DFT results

With HSE06 (on a learned potential's structures, which DFT didn't relax again where its forces were small, with any size correction from that potential's own relaxations, and in HSE06's lattice), we obtain for ilmenite-type MnSnO3 (R-3) a 3D migration barrier of interstitial H (HSE06) of 0.673 eV.